formula	symmetry	case	functional	remark	surface formation energy [J/m2]	experiment
Hf2Al3 intermetallic	Fdd2, #43	(100) surface plane, 9.5 Å slab	DFT (LDA)	doubtful: it includes the strain energy of another functional's geometry	2.03	-
magnesium scandium aluminum oxide MgScAlO4	R3m, #160	(11-20) surface plane, 4.9 Å slab	MACE-MPA-0+D3(BJ) (machine-learned potential)	-	1.62	-
Mg2Pb	Fm-3m	(110) surface, 4.9 Å film	DFT-PBE	-	0.45	-
O2-type lithium cobalt oxide	-	(11-20) surface plane, 7.0 Å slab	DFT-PBEsol	-	2.29	-
titanium niobium nitride TiNbN2	I41/amd, #141	(001) surface plane, 6.5 Å slab	DFT-PBE	-	1.27	-
LiPd2Sn intermetallic	Fm-3m, #225	(110) surface plane, 4.5 Å slab	RPBE	doubtful: it includes the strain energy of another functional's geometry	0.75	-
La4S5O	Cm, #8	(010) surface plane, 6.4 Å slab	MACE-MPA-0 (machine-learned potential)	-	0.68	-
θ-Al2O3	C2/m	(100) surface, 17.4 Å film	r²SCAN+D3(BJ)-ATM	-	0.96	Al2O3 (phase not stated): mean surface energy 0.905 J/m² (polycrystal)
GeSiCSn	P3m1, #156	(11-20) surface plane, 7.4 Å slab	DFT (r2SCAN)	doubtful: it includes the strain energy of another functional's geometry	0.97	-
Fe2CoNi intermetallic	Imm2, #44	(100) surface plane, 6.2 Å slab	MEAM (force field)	-	2.21	-
ordered W0.5Mo0.5Si2	I41/amd, #141	(001) surface plane, 3.9 Å slab	DFT-PBE	doubtful: it includes the strain energy of another functional's geometry	2.38	-
LiZn	Fd-3m	(001) surface, 4.5 Å film	rSCAN	doubtful: it includes the strain energy of another functional's geometry	0.80	-
C54-titanium disilicide	-	(001) surface plane, 8.5 Å slab	MACE-MPA-0 (machine-learned potential)	-	1.75	-
CSi7	R3m	(11-20) surface, 7.3 Å film	PET-OMat-S (machine-learned potential)	-	1.06	-
ordered Ta0.5Nb0.5N	Imm2, #44	(100) surface plane, 7.2 Å slab	DFT-PBEsol	-	3.61	-
chalcopyrite cadmium tin arsenide	-	(110) surface plane, 4.3 Å slab	PET-MAD-S 1.6+D3(BJ) (machine-learned potential)	-	0.62	-
phenacite-type germanium nitride	-	(0001) surface plane, 6.2 Å slab	DFT-PBE	doubtful: it includes the strain energy of another functional's geometry	1.84	-
Pb7S6Se	C2/m	(100) surface, 8.6 Å film	r²SCAN+rVV10	-	0.57	-
Ni2MnGa intermetallic	I4/mmm, #139	(100) surface plane, 7.5 Å slab	MACE-MPA-0 (machine-learned potential)	-	1.79	-
gamma-lithium aluminate	-	(001) surface plane, 11.0 Å slab	DFT (LDA)	doubtful: it includes the strain energy of another functional's geometry	1.85	-
CoNiCu intermetallic	I4mm, #107	(100) surface plane, 6.2 Å slab	DFT-PBEsol	-	2.54	-
CoNiGeSi	P21	(001) surface, 9.0 Å film	PET-OMat-S (machine-learned potential)	-	1.32	-
CdMgSTe	P3m1, #156	(11-20) surface plane, 4.3 Å slab	PBEsol+D3(BJ)	doubtful: it includes the strain energy of another functional's geometry	0.53	-
α-tungsten disilicide	-	(110) surface plane, 9.0 Å slab	DFT (LDA)	-	2.58	-